At the r2SCAN+rVV10 level, the etch step (*Si)2(*SiCl)GeCl → the surface without it + GeCl2(g) (GeCl2 leaving, with its neighbour's Cl; Ge in place of the reacting Si atom) on Si(100)-(2×1), with one Cl on each dimer atom (1.18 nm² cell) (remark: the saddle covers only part of the step) shows a zero-point vibrational energy correction to the activation barrier of -0.06 eV. At the r2SCAN+rVV10 level, the reaction O-Mo(NtBu)2(NMe2)* + H2O → O-Mo(NtBu)2(OH)* + HNMe2 (co-reactant's ligand exchange; following O-H* + Mo(NtBu)2(NMe2)2 → O-Mo(NtBu)2(NMe2)* + HNMe2; the grafted Mo is bonded to one O of the surface) on SiO2(101) surface (α-cristobalite) bearing 4.9 OH/nm² as single silanols (1.63 nm² supercell) shows a change in activation energy on including ZPE, with the adsorbed state as the initial state of -0.05 eV, a ΔE_ZPE of the TS with respect to the separated reactants of 0.05 eV, a ZPE shift of the initial-state adsorption energy (before reaction) of 0.10 eV and a ZPE(separated products) − ZPE(separated reactants) of 0.09 eV.